DFT results

crystal  space group  case  method  remark  formation energy [eV per atom]  observed
ordered PbS0.5Se0.5  R-3m  -  rSCAN  doubtful: it includes the strain energy of another functional's geometry  -0.69  -
2H-Si0.5Ge0.5  -  -  PBEsol  -  0.03  -
ordered Ge0.5Si0.5O2  Ima2  -  SCAN  doubtful: it includes the strain energy of another functional's geometry  -2.34  -
defect chalcopyrite CdIn2Se4  I-4  -  PBEsol  -  -0.54  -
ordered Sn0.25Si0.75C  Amm2  -  revPBE+D3(BJ)  doubtful: it includes the strain energy of another functional's geometry  0.08  -
Ga2ZnO4 spinel  -  -  MACE-MPA-0 (machine-learned potential)  -  -1.94  -
L12 TaRh3  -  -  PBEsol  -  -0.62  -
ZnCdSnO3  P4mm  -  LDA  doubtful: it includes the strain energy of another functional's geometry  -1.05  -
tetragonal SiS2  I-42d  -  PBEsol  -  -0.66  SiS2 (Ibam): formation enthalpy = -250.6 kJ/mol (298 K)
AgLi2F3  I4/mmm  -  PBEsol  -  -2.24  -
Ta2WMoC4  Amm2  -  r2SCAN+SOC  doubtful: it includes the strain energy of another functional's geometry  -0.25  -
InAsAl2P4  P3m1  -  PET-MAD-S 1.6 (machine-learned potential)  -  -0.30  -
ordered In0.5Al0.5N  Cm  -  PBE  doubtful: it includes the strain energy of another functional's geometry  -0.58  -
KScSTe  Pmm2  -  PBEsol  -  -1.24  -
Hg4SSe2Te  Pm  -  PET-MAD-S 1.6 (machine-learned potential)  -  -0.22  -
HfNbO4  P21  -  r2SCAN  doubtful: it includes the strain energy of another functional's geometry  -3.27  -
CuGaCl4  Cmmm  -  r2SCAN+D4  doubtful: it includes the strain energy of another functional's geometry  -1.01  -
ZrSnO4  P2/c  -  PBE  -  -2.50  -
LaLuAl2O6  Pmma  Pmma chemical order, 67% hetero-pairs  SevenNet-0+D3(BJ) (machine-learned potential)  -  -3.43  -
LiCu4PBi2  P4/mmm  -  PBEsol  -  0.02  -
Al3P3N8  P-6  -  LDA  -  -1.01  -
Sr2ZrPbO6  Amm2  -  PBE  doubtful: it includes the strain energy of another functional's geometry  -2.43  -
ReNiBi  F-43m  -  RPBE  -  1.10  -
Pb2HfZrO6  P4/mmm  -  PBEsol  -  -2.51  -